formula & theory & remark & result \\
\hline
Re substituting for W adjacent to V_Se in free-standing monolayer 2H-WSe₂ & r²SCAN+rVV10 & - & stable charge state at midgap Fermi level 0.00 e \\
substitutional Fe on the W site with an adjacent H adatom in freestanding single-layer 2H-WS₂ & dielectric-dependent range-separated hybrid r²SCAN & a charge is only barely stable & stable charge state at midgap Fermi level 0.00 e; maximum stable charge state 1 e; lowest thermodynamically stable charge state -2 e \\
copper atom replacing molybdenum in a free-standing 2H-MoS₂ monolayer & r²SCAN+rVV10 & - & stable charge state at midgap Fermi level 0.00 e \\